First-principles data

One impact of a neutral 35 eV Ar atom on (100) surface of silicon, initially bare with p(2×2) buckled dimers, after addition of 10.2 chlorine atoms per square nanometer (perpendicular incidence, impact site 0.1 Å from the centre of the largest hollow among the top atoms, path missing Cl (1.1 Å below the top) by 0.29 Å and Si (3.0 Å below the top) by 0.60 Å, slab temperature 0 K, depth origin at the host's highest atom, increasing downward) was studied in r2SCAN molecular dynamics (remark: one trajectory, not a mean), where its instantaneous depth of the bombarding particle 1 fs into the trajectory equals -2.55 Å, its instantaneous depth of the bombarding particle 6 fs into the trajectory equals -1.90 Å, its instantaneous depth of the bombarding particle 11 fs into the trajectory equals -1.25 Å, its instantaneous depth of the bombarding particle 16.3 fs into the trajectory equals -0.61 Å, its instantaneous depth of the bombarding particle 21.5 fs into the trajectory equals -0.12 Å and its instantaneous depth of the bombarding particle 24.8 fs into the trajectory equals 0.05 Å.
Within ωB97M-V//ωB97X-D3(BJ), the gas-phase dissociation Zr(OMe)4(OMe2)⁻ (in loosely held pieces) → Zr(OMe)4⁻ + Me2O (remark: not checked against measurements) is found to have an energy of dissociation at 0 K of 2.02 eV.
HfN [Fm-3m] was studied in PBEsol on rescaled r2SCAN geometries (remark: not checked against measurements), where its bulk Sharvin conductance per unit area in the [110] direction at room temperature equals 1.17 ×10¹⁵ S/m².
Within r²SCAN, Mn occupying Al sites at the coincidence-lattice interface of IrAl(110) against Ta-terminated TaN(0001) (WC structure) (area per solute 1.14 nm², supercell with 9:16 surface cells, rotation angle 5.9°, in-plane strains in TaN of -0.4% and -4.2%) (remark: this method missed its lab check; an idealized interface, with no sites tried inside the TaN; the host has moments that may be an artifact; the conductor would break within itself first) is found to have a Rice-Wang change in work of separation per solute atom, solute on the IrAl fracture surface (negative if embrittling) of 0.30 eV and a change in interfacial work of separation ΔW_sep per area, solute on the IrAl side after fracture of 0.04 J/m².
An ordered monolayer of the thiol C6H6S (R-SH → RS* + ½ H2, R = phenyl) on bare Ru(0001) surface (1-molecule cell, 3.17 molecules/nm²) was studied in rev-vdW-DF2 (remark: not checked against measurements; a ring has leant over, and binds through its carbons), where its SAM formation energy per molecule vs the unfunctionalized surface and gas-phase precursor (negative if exothermic) equals -2.75 eV and its area-normalised energy of reaction between the uncoated substrate and the vapour (negative when exothermic) equals -8.7 eV/nm².
the aqueous deprotonation reaction [Ru(CH2N5)(H2O)5]⁺ → [Ru(CH2N5)(OH)(H2O)4] + H⁺ (ligand, in any protonation state: 5-aminotetrazolate) was studied in PBE0-D3(BJ)/SMD//B3LYP-D4 with 12 explicit outer waters (remark: the same calculation in ωB97M-V/SMD missed its lab check; the method's mean absolute error on like measurements is 2.2 log units), where its pK_a at 25 °C equals 6.7.
Within harmonic transition-state theory on rev-vdW-DF2, the reaction Ir(EtCp)(chd)* + O* → Ir(cyclo[C(CHCH3)CHCHCHCH])(chd)* + OH* on Ir(111) precovered with 7.4 O per nm² (1.61 nm² cell, chd: 1,3-cyclohexadiene) (remark: this method missed its lab check on clean surfaces' barriers; includes a transfer of charge that depends on the cell, and is probably overstated; an adsorbed state may be short-lived; may be too fast, as any rise to the separated fragments isn't counted) is found to have a log10 of the forward rate coefficient in s⁻¹ per surface site at 200 °C, for unit coverages of the reactants of 3.9, a log10 of the forward rate coefficient in s⁻¹ per surface site at 300 °C, for unit coverages of the reactants of 5.5 and a log10 of the forward rate coefficient in s⁻¹ per surface site at 400 °C, for unit coverages of the reactants of 6.6.
The vacancy–Nb complex (V_O–Nb_Hf) in monoclinic HfO2 [P21/c, monoclinic] (charge -1, spin 1, on the O site with 4 Hf at a mean 2.20 Å, about C1 symmetry, nucleus: O with 2 Hf at 2.00 to 2.07 Å and 1 Nb at 2.14 Å, 2.14 Å from the atom with the most spin) was studied in DD-PBE0 on HSE06 geometries, where its ¹⁷O A_iso equals 2.25 MHz, its ¹⁷O anisotropic HFCC A_aniso (A∥ = A_iso + 2A_aniso) equals -1.92 MHz, its ¹⁷O quadrupolar coupling constant C_Q equals -1.35 MHz and its local spin population from Voronoi analysis equals 0.076 electrons.
A Zn atom (bonded to 4 O; 3.74 Å from the defect) at an O vacancy holding one H (charge +1; as H on metal; the missing O was bonded to 1 Ga and 2 Zn; nearest metals Zn at 1.6 Å, Zn at 1.9 Å, Ga at 2.8 Å, Ga at 3.2 Å and Ga at 3.4 Å) in amorphous Ga-Zn oxide (Ga:Zn = 1:1) was studied in LAK on r2SCAN geometries (remark: such values missed their lab check; a learned potential made the glass; includes a lasting rearrangement of the glass; the sign means little, as η is near 1), where its electric quadrupole interaction constant C_Q(⁶⁷Zn) equals -11.1 MHz.
Within HSE06 on r2SCAN geometries, an In atom (bonded to 5 O at 2.08 to 2.27 Å) in non-crystalline In-Zn oxide of metal composition In:Zn = 1:1 (quenched, defect-free, sample ID 6) (remark: such values missed their lab check, which had only other elements; a learned potential made the glass) is found to have a ¹¹⁵In C_Q of -169 MHz.
Within GGA-PBEsol, the band of the Hf-N stretch of NH2 bonded to Hf (mixed with the motion of the slab's own bonds; one mode per cell) at the reacting site after the step O-HfCl3* + NH3 → O-HfCl2(NH2)* + HCl (earlier: HfCl4 binds at O-H and loses Cl as HCl) on hydroxylated (101) face of α-cristobalite SiO2 with 4.9 OH nm⁻² present as single silanols (1.6 nm² surface cell) (remark: another conformer than in r2SCAN+rVV10; the product may have lower forms) is found to have an avg. bond length (stretching bonds) of 2.063 Å.
A surface Al atom (bonded to 3 N, and to N of the adsorbate; 0.1 Å below the adsorbate-free surface's top heavy atom; one of 2 alike) beside intact adsorbed N2H4 on AlN(10-10) (clean surface) (coverage = 1.08/nm2) was studied in r2SCAN ΔSCF on r2SCAN+rVV10 geometries (remark: its lab check passed, but had no case like this; its calibration, in a metal, may not carry over), where its Al 2p3/2 BE (vs. E_vac of the adsorbate-free surface, one-point calibration to experiment) equals 78.01 eV.
VN [Fm-3m, cubic] ([110] tensile deformation with full transverse and shear relaxation) was studied in r²SCAN (remark: in r2SCAN the structure is unstable, or nearly so, even before it's strained), where its transverse strain along [001] at 45% tensile strain equals -8.0 % and its transverse strain along [001] at 47.5% tensile strain equals -8.3 %.
Within r²SCAN, the Ru-N pair (Ru on Cu's site and interstitial N) in CuAl2 [I4/mcm] (θ phase structure, 96-site supercell, 3.22 Å apart, sharing 2 host neighbours, N beside 4 Al) is found to have a minimum N-Al distance of 1.88 Å.
polar orthorhombic (Pca21) ZrO2 ((011) film at +2% biaxial strain, lowest unconstrained path found for polarization reversal in 32 formula units) was studied in LDA (remark: not checked against measurements), where its energy barrier for polarization reversal equals 21.6 meV per formula unit.
The Zn–Si complex (Zn_Al–Si_Al) in alpha-Al2O3 [R-3c, rhombohedral] (lowest-energy configuration for each charge state) was studied in HSE (remark: the pair may not be bound; its two charges lie on unlike sites or axes; not checked against measurements), where its ε(0/2−) − E_v equals 7.41 eV, its pressure coefficient of the (0/-2) transition level relative to the valence band maximum equals 41 meV/GPa and its pressure coefficient of E_C − ε(0/-2) equals 10 meV/GPa.
Within RPBE, diffusion of the interstitial Cu along the Σ7 (321)[-111] symmetric tilt grain boundary in rock-salt TiN (remark: not checked against measurements) is found to have a ΔE_seg (reference: same defect in bulk TiN, negative = segregation favored) of -5.44 eV.
Within HSE, 1T-HfS2 (monolayer, free-standing), defect: Co adatom (remark: a carrier spreads over the cell; such sites, shapes and spins missed their lab check) is found to have a nearest-neighbor Co–S distance in charge state 0 of 2.25 Å, a Δz of Co above the outermost atomic plane (q = 0) of 0.63 Å and a net atomic charge of Co from Bader analysis, charge state 0 of 0.60 e.
The Li–Be complex (Li_Ga–Be_Ga) in beta-Ga2O3 (charge 0, spin 1/2, on the Ga site with 4 O at a mean 1.84 Å and the Ga site with 4 O at a mean 1.84 Å, about C1 symmetry, nucleus: Be with 3 O at 1.61 to 1.65 Å, part of the defect, 3.09 Å from the atom with the most spin) was studied in PBEsol on HSE06 geometries, where its ⁹Be isotropic hyperfine interaction constant a equals 1.81 MHz, its ⁹Be anisotropic hyperfine parameter b (A∥ = a + 2b) equals -0.71 MHz, its beryllium-9 nuclear quadrupole coupling constant (NQCC) equals 1.61 MHz and its local spin population from Voronoi analysis equals -0.002 electrons.
Si3H8* → SiH3SiH2SiH2* + H* on the Si-terminated NbSi2(10-12) surface with 3.9 N(CH3)2/nm² preadsorbed (supercell area of 1.53 nm²) was studied in harmonic transition-state theory on r2SCAN+rVV10//rev-vdW-DF2 (remark: the same calculation in rev-vdW-DF2 missed its lab check on clean surfaces' barriers; an adsorbed state may be short-lived; it may split as it lands; the surface itself rearranges; the layer rearranges into a higher form than its reference, and a lower one may exist), where its log10 k_fwd (s⁻¹) at 200 °C equals 11.8, its log10 k_fwd (s⁻¹) at 300 °C equals 11.4 and its log10 k_fwd (s⁻¹) at 400 °C equals 11.1.
the reactant complex (RC) of the protolysis GeH(OH)3(g) + H2O(g) → Ge(OH)4(g) + H2(g) (singlet state) was studied in r2SCAN-D4//ωB97X-D3(BJ) (remark: not checked against measurements), where its enthalpy relative to the separated reactants at 298 K equals -34.6 kJ mol⁻¹.
the elementary step CCHCHCC* → CHCHC* + C2* on Ti5Si3(0001) with mixed Si/Ti termination was studied in harmonic transition-state theory on RPBE//rev-vdW-DF2 (remark: the program warned about an electronic state), where its log10 k_fwd (s⁻¹) at 200 °C equals 2.6, its log10 k_fwd (s⁻¹) at 300 °C equals 4.4 and its log10 k_fwd (s⁻¹) at 400 °C equals 5.7.
Within rev-vdW-DF2, the band of the Al-C stretch of CH3 bonded to Al (one mode per cell) at the reacting site before the step AlMe2* → AlMe* + Me* (earlier: AlMe3 monomer dissociates at its bond to Me) on adsorbate-free amorphous InGaZnO4 (1.2 nm² surface cell) (remark: one small patch, and a learned potential made the glass) is found to have an avg. bond length (stretching bonds) of 2.001 Å.
the gas-phase ion-pair formation e⁻ + Te(SMe)2 → Te(SMe)⁻ + SMe⁺ (rearranged) + e⁻ was studied in B2GP-PLYP-D3(BJ)//ωB97X-D3(BJ) (remark: not checked against measurements), where its thermodynamic threshold (T = 0 K) equals 8.14 eV.